First-principles data

r²SCAN+U gives K2CoV2O7 in P-421m (at 300 K) an intragrain lattice thermal conductivity along a for a grain size of 100 nm of 1.1 W m⁻¹ K⁻¹, an intragranular κ_lat along the b axis (grain size 100 nm) of 1.1 W m⁻¹ K⁻¹ and a phonon thermal conductivity in the c direction inside one 100 nm grain of 0.56 W m⁻¹ K⁻¹.